DFT results

| formula | space group | case | theory | surface energy [J m-2] |
|---|---|---|---|---|
| Ce$_{2}$O$_{7}$Y$_{2}$ (110) surface | Fd$\bar{3}$m, no. 227 | - | r²SCAN | 0.89 |
| Al$_{9}$BaFe$_{2}$ (30$\bar{3}$1) surface | P6/mmm, no. 191 | - | r²SCAN | 1.32 |
| GeSeS | I212121 | (100) surface | r²SCAN | 0.39 |
| GdNiAl2 | Cmcm | (010) surface | r²SCAN | 1.32 |
| wurtz-stannite Cu$_{2}$HgS$_{4}$Si (120) surface | - | - | r2SCAN+rVV10 | 0.41 |
| Hf3Ge | P42/n | (110) surface | r²SCAN | 1.88 |
| Sn$_{15}$Te$_{16}$Ti (21$\bar{3}$1) surface | Im$\bar{3}$m, no. 229 | - | r2SCAN+rVV10 | 0.41 |
| stannite Cu$_{2}$GeTe$_{4}$Zn (110) surface | - | - | r²SCAN | 0.41 |